{"compound": "Sb₂Se₃(0 2 1) surface", "space_group": "P2₁/c", "system": "outermost layer 2 Se, subsurface Sb", "method": "r²SCAN+rVV10", "empty surface state depth below E_C [eV]": 0.46, "scalar surface stress ½ Tr f (positive if tensile) [N/m]": 0.9}
{"compound": "AlCa₃Na₃P₄(213̄0) surface", "space_group": "P6₃mc", "system": "outermost layer Na (out of NaCa), subsurface Ca, Na (out of NaAlP), P, P, Ca, Na, P, AlP (out of NaAlP), Ca (out of NaCa) and NaCa", "method": "r2SCAN", "empty surface state depth below E_C [eV]": 0.25, "scalar surface stress ½ Tr f (positive if tensile) [N/m]": 0.0}
{"compound": "PtSr₈Si₂O₁₄(2 0 1̄) surface", "space_group": "C2", "system": "outermost layer O, subsurface SiO", "method": "r2SCAN", "empty surface state depth below E_C [eV]": 0.14, "scalar surface stress ½ Tr f (positive if tensile) [N/m]": 0.8}
{"compound": "II-Nb₂Ni₄O₉(1 0 0) surface", "system": "outermost layer Ni₂O₂, subsurface O", "method": "r²SCAN+U", "empty surface state depth below E_C [eV]": 0.52, "scalar surface stress ½ Tr f (positive if tensile) [N/m]": 0.0}
{"compound": "NaCl(2 1 0) surface", "system": "outermost layer NaCl, subsurface NaCl", "method": "r2SCAN", "empty surface state depth below E_C [eV]": 0.12, "scalar surface stress ½ Tr f (positive if tensile) [N/m]": 0.2}
{"compound": "α-Li₂O(1 1 0) surface", "system": "outermost layer Li₂O, subsurface Li₂O", "method": "r2SCAN", "empty surface state depth below E_C [eV]": 1.71, "scalar surface stress ½ Tr f (positive if tensile) [N/m]": 0.5}
{"compound": "SnZnSb₂(1 0 1) surface", "space_group": "I4̄2d", "system": "outermost layer a half-occupied layer of Sb, subsurface Zn", "method": "r²SCAN+rVV10", "empty surface state depth below E_C [eV]": 0.14, "scalar surface stress ½ Tr f (positive if tensile) [N/m]": 1.2}
{"compound": "2H delafossite CuYO₂(101̄1) surface", "system": "outermost layer a half-occupied layer of Y, subsurface O", "method": "r2SCAN", "empty surface state depth below E_C [eV]": 1.11, "scalar surface stress ½ Tr f (positive if tensile) [N/m]": 0.0}
{"compound": "ScCrF6", "space_group": "Fm-3m", "system": "(111) surface, ending in half a plane of Cr over 3 F", "method": "r²SCAN+U", "empty surface state depth below E_C [eV]": 1.17, "scalar surface stress ½ Tr f (positive if tensile) [N/m]": 1.3}
{"compound": "Al₃CuAs₂Se₂(1 1 4) surface", "space_group": "P4̄m2", "system": "outermost layer Al3CuAs2Se2, subsurface Al3CuAs2Se2", "method": "r2SCAN", "empty surface state depth below E_C [eV]": 0.53, "scalar surface stress ½ Tr f (positive if tensile) [N/m]": 0.6}
{"compound": "IrSiSe(1 0 0) surface", "space_group": "P2₁/c", "system": "outermost layer Se, subsurface Ir", "method": "r2SCAN", "empty surface state depth below E_C [eV]": 0.32, "scalar surface stress ½ Tr f (positive if tensile) [N/m]": 2.6}
{"compound": "Sn₃TiO₈(0 0 1) surface", "space_group": "Immm", "system": "outermost layer 2 O, subsurface TiSn₃O₄", "method": "r2SCAN", "empty surface state depth below E_C [eV]": 0.13, "scalar surface stress ½ Tr f (positive if tensile) [N/m]": 0.8}
{"compound": "Nb₂La₅O₁₂(1 0 0) surface", "space_group": "C2/m", "system": "outermost layer 2 La, subsurface 4 O", "method": "r2SCAN", "remark": "The ionisation energy lies outside the usual range, so it may be wrong", "empty surface state depth below E_C [eV]": 0.29, "scalar surface stress ½ Tr f (positive if tensile) [N/m]": 0.2}
{"compound": "Ta₂Sr₃O₈(0 0 1) surface", "space_group": "C2/c", "system": "outermost layer a half-occupied layer of Sr, subsurface O", "method": "r2SCAN", "empty surface state depth below E_C [eV]": 0.46, "scalar surface stress ½ Tr f (positive if tensile) [N/m]": 0.3}
{"compound": "GaCaLiN₂(1 0 0) surface", "space_group": "P2₁/c", "system": "outermost layer LiGa, subsurface N", "method": "r2SCAN", "empty surface state depth below E_C [eV]": 0.80, "scalar surface stress ½ Tr f (positive if tensile) [N/m]": 2.1}
{"compound": "SrCo₃P₄O₁₄(1 0 0) surface", "space_group": "P2₁/c", "system": "outermost layer O (out of PO), subsurface a half-occupied layer of Sr, P (out of PO) and O", "method": "r²SCAN+U", "empty surface state depth below E_C [eV]": 0.15, "scalar surface stress ½ Tr f (positive if tensile) [N/m]": 0.4}
{"compound": "Ni₃Ta₂S₈(1 0 0) surface", "space_group": "Pbam", "system": "outermost layer S, subsurface Ni, S, S, Ta and S", "method": "r2SCAN", "empty surface state depth below E_C [eV]": 0.12, "scalar surface stress ½ Tr f (positive if tensile) [N/m]": 0.0}
{"compound": "Ag₂Te₄O₁₁(0 0 1) surface", "space_group": "P1̄", "system": "outermost layer Ag, subsurface a half-occupied layer of Te and O", "method": "r2SCAN", "empty surface state depth below E_C [eV]": 0.21, "scalar surface stress ½ Tr f (positive if tensile) [N/m]": 1.9}
{"compound": "K₂Fe(SO₄)₂·6H₂O Tutton salt(1 0 2̄) surface", "system": "outermost layer a half-occupied layer of H, subsurface a half-occupied layer of H and H", "method": "r²SCAN+U", "empty surface state depth below E_C [eV]": 0.36, "scalar surface stress ½ Tr f (positive if tensile) [N/m]": 0.4}
{"compound": "CaO(1 1 0) surface", "system": "outermost layer a half-occupied layer of CaO, subsurface CaO", "method": "r2SCAN", "empty surface state depth below E_C [eV]": 0.73, "scalar surface stress ½ Tr f (positive if tensile) [N/m]": 0.7}
{"compound": "Al2GeTe", "space_group": "I-42d", "system": "(110) surface, ending in Al over GeTe", "method": "r²SCAN+rVV10", "empty surface state depth below E_C [eV]": 0.44, "scalar surface stress ½ Tr f (positive if tensile) [N/m]": 0.7}
{"compound": "α-FeSO4", "space_group": "Cmcm", "system": "(001) surface, ending in half a plane of Fe over O", "method": "r²SCAN+U", "empty surface state depth below E_C [eV]": 0.80, "scalar surface stress ½ Tr f (positive if tensile) [N/m]": -0.2}
{"compound": "MgB₂C₂(0 1 0) surface", "space_group": "Pnnm", "system": "outermost layer a half-occupied layer of Mg, subsurface BC", "method": "r2SCAN", "empty surface state depth below E_C [eV]": 1.47, "scalar surface stress ½ Tr f (positive if tensile) [N/m]": 0.7}
{"compound": "WPdBaO₆(112̄0) surface", "space_group": "P312", "system": "outermost layer O, subsurface O", "method": "r2SCAN", "empty surface state depth below E_C [eV]": 1.34, "scalar surface stress ½ Tr f (positive if tensile) [N/m]": 0.0}
{"compound": "Tutton salt Cs₂Fe(SO₄)₂·6H₂O(0 1 0) surface", "system": "outermost layer O, subsurface OH", "method": "r²SCAN+U", "empty surface state depth below E_C [eV]": 0.27, "scalar surface stress ½ Tr f (positive if tensile) [N/m]": 0.4}
{"compound": "SrTi4O8", "space_group": "P-1", "system": "(001) surface, ending in half a plane of Sr over 3 O", "method": "r²SCAN+U", "remark": "The ionisation energy lies outside the usual range, so it may be wrong", "empty surface state depth below E_C [eV]": 0.17, "scalar surface stress ½ Tr f (positive if tensile) [N/m]": -0.4}
{"compound": "Sn₂Be₂As₃P(1 0 0) surface", "space_group": "C2", "system": "outermost layer a half-occupied layer of As, subsurface BeSn", "method": "r2SCAN", "empty surface state depth below E_C [eV]": 0.54, "scalar surface stress ½ Tr f (positive if tensile) [N/m]": 1.0}
{"compound": "Cr₂PbRb₂O₈(011̄2) surface", "space_group": "R3̄m", "system": "outermost layer O, subsurface Rb", "method": "r2SCAN", "empty surface state depth below E_C [eV]": 0.14, "scalar surface stress ½ Tr f (positive if tensile) [N/m]": 0.7}
{"compound": "CrRb₃F₇(1 0 0) surface", "space_group": "P4/mbm", "system": "outermost layer Rb, subsurface F", "method": "r²SCAN+U", "empty surface state depth below E_C [eV]": 0.10, "scalar surface stress ½ Tr f (positive if tensile) [N/m]": 0.2}
{"compound": "SnB₅O₇F₃(0 1 0) surface", "space_group": "Cmc2₁", "system": "outermost layer 2 F, subsurface F", "method": "r2SCAN", "empty surface state depth below E_C [eV]": 1.01, "scalar surface stress ½ Tr f (positive if tensile) [N/m]": 0.0}
{"compound": "SrCa2SnTe4", "space_group": "P2/m", "system": "(001) surface, ending in half a plane of SrSn over 2 Te", "method": "r²SCAN+rVV10", "empty surface state depth below E_C [eV]": 0.23, "scalar surface stress ½ Tr f (positive if tensile) [N/m]": 0.1}
{"compound": "CaAgPO4", "space_group": "Cmcm", "system": "(001) surface, ending in half a plane of Ca over O", "method": "r2SCAN", "empty surface state depth below E_C [eV]": 0.28, "scalar surface stress ½ Tr f (positive if tensile) [N/m]": 0.6}